Calculated properties

Pd8PtCu2 in C2/m | DFT-r2SCAN | computed Eg (with SOC): 0.00 eV
hexagonal intermetallic Pd₅Al in P6̄2m | DFT-r2SCAN | real part of the relative permittivity at 633 nm: -9.0 | imaginary part of the relative permittivity at 633 nm: 19